Computed values

With harmonic transition-state theory on rev-vdW-DF2, we obtain for the surface reaction Al(CH3)F_ads → AlF_ads + CH3_ads over Mo(111) (remark: this method missed its lab check on barriers) a base-10 logarithm of the forward reaction rate constant in s⁻¹ at 200 °C of 8.7, a base-10 logarithm of the forward reaction rate constant in s⁻¹ at 300 °C of 9.6, a base-10 logarithm of the forward reaction rate constant in s⁻¹ at 400 °C of 10.3 and a log10 of the reverse rate constant in s⁻¹ at 300 °C, per site at unit coverages of 9.4.
Calculations on the reaction CH2C(CH2)CHO* + O* → CH2C(CH2)CO* + OH* on the Ru(10-11) surface with harmonic transition-state theory on r²SCAN+rVV10//rev-vdW-DF2 (remark: the same calculation in rev-vdW-DF2 missed its lab check on barriers) yield a log10 of the forward rate constant in s⁻¹ at 200 °C, per site at unit coverages of -3.2, a log10 of the forward rate constant in s⁻¹ at 300 °C, per site at unit coverages of -0.3, a log10 of the forward rate constant in s⁻¹ at 400 °C, per site at unit coverages of 1.7 and a log10 of the reverse rate constant in s⁻¹ at 300 °C, per site at unit coverages of 2.8.
Calculations on bond scission in RhCl(PF3)2* to give RhCl(PF3)* and PF3* on Rh(111) with a pre-existing NH adlayer of density 3.8 nm⁻² (1.57 nm² cell) with harmonic transition-state theory on rev-vdW-DF2 (remark: this method missed its lab check on clean surfaces' barriers; it may split as it lands; may be too fast, as any rise to the separated fragments isn't counted) yield a base-10 logarithm of the forward reaction rate constant in s⁻¹ at 200 °C of 9.9, a base-10 logarithm of the forward reaction rate constant in s⁻¹ at 300 °C of 10.4 and a base-10 logarithm of the forward reaction rate constant in s⁻¹ at 400 °C of 10.7.